Formula, Symmetry, System, Method, Remark, Result
K₂Co₂ZrO₆, "C2/m, no. 12", -, PBE+U, -, atomic volume 16.2 Å³/atom
TlBiS₂, "R3̄m, no. 166", uniaxially strained by -1.2% along [112̄0], DFT-LDA, -, frequency of the lowest Γ-point optical mode (negative values denote imaginary frequencies) 51.65 cm-1
FeCo₃Ni₂, "P3m1, no. 156", -, PET-OMat-S (machine-learned potential), -, Voigt–Reuss–Hill shear modulus 82.93 GPa; VRH Young's modulus 208.9 GPa; C11 279.3 GPa; C12 114.8 GPa; C13 59.56 GPa; C33 281.7 GPa
In2Al3As5, R3m, +3% biaxial strain in the (0001) plane, PET-OMAD-S+D3(BJ) (machine-learned potential), -, atomic volume 25.2 Å³/atom
ordered CdS₀.₆₂₅Se₀.₃₇₅, "P3m1, no. 156", -, WC, -, calculated minimum vertical band gap 0.680 eV
Zn2InAl3O8, R-3m, +1.2% shear strain between [1-100] and [0001], PBE+D3(BJ), -, electron effective mass 0.30 m_e
Ni₅Al₃, "Cmmm, no. 65", -2% equibiaxial strain in (001), DFT-LDA, "doubtful: the k-mesh, or the interpolation on it, may be too coarse", N(E) within ~0.2 eV of E_F 0.465 states/eV per atom
BiSbSeTe2, Cm, +3% biaxial strain in the (001) plane, r2SCAN+D3(BJ), -, atomic volume 33.1 Å³/atom